Simulation summary

Cu2ZnSiSe2S2 (C2), N atom occupying a S lattice site | r²SCAN with HSE06 band edges (remark: further charges may be stable) | zero-phonon transition energy for electron capture by the q = 0 defect 1.47 eV | Franck-Condon shift dFC for capture of an electron by a center of charge 0 0.16 eV | mean phonon energy of the q → q − 1 electron-capture transition with q = 0 45 meV | classical energy barrier to non-radiative electron capture by the defect in charge state 0 2.75 eV | peak photon energy emitted if electron capture by the 0 charge state is radiative 1.31 eV | free-to-bound emission linewidth at 300 K (electron capture in charge state 0) 0.24 eV
Nb6InSb(211) slab (Pm-3), top layer 2 Nb, then Nb2InSb | r2SCAN meta-GGA | outward relaxation of surface Nb atoms relative to the slab center -0.32 Å
V3SeTe3 (C2/m), random alloy | r2SCAN meta-GGA | average first-neighbour V–Se interatomic distance 2.63 Å | average first-neighbour V–Te interatomic distance 2.78 Å
Cu2InAlTe4 (I-4), Mg atom occupying an Al lattice site | r²SCAN+rVV10 with HSE06 band edges | acceptor ionization energy (0/−) 0.05 eV | trap depth Ec − Et (0/−) 1.50 eV